Calculated properties

Task: estimate the DFT (r2SCAN) result for the P-Ga pair (P_N–Ga_i) in wurtzite GaN (net charge +3 e).
Answer: Bader charge of Ga (one atom 1.2 Å from the defect's centre) 1.44 e, Bader charge of Ga (mean over 2 atoms 2.0 Å from the defect's centre) 1.42 e, Bader charge of N (mean over 2 atoms 2.4 Å from the defect's centre) -1.63 e, Bader charge of N (mean over 2 atoms 2.7 Å from the defect's centre) -1.59 e, Bader charge of Ga (one atom 2.7 Å from the defect's centre) 1.57 e and Bader charge of Ga (one atom 3.0 Å from the defect's centre, the lower in value of 2 sorts there) 1.48 e

Task: estimate the DFT (r2SCAN) result for interstitial Ga (Ga_i) in GaInO4Zn (space group P2/m) (ordered rows of gallium and zinc, defect charge +3) (remark: metastable, as the same atoms form a lower defect).
Answer: Bader charge of Ga (one atom 2.9 Å from the defect's centre) 1.93 e, Bader charge of O (one atom 2.9 Å from the defect's centre) -1.30 e, Bader charge of O (mean over 2 atoms 3.0 Å from the defect's centre) -1.29 e, Bader charge of In (one atom 3.1 Å from the defect's centre) 1.93 e, Bader charge of O (one atom 3.2 Å from the defect's centre) -1.29 e and Bader charge of O (one atom 3.3 Å from the defect's centre) -1.27 e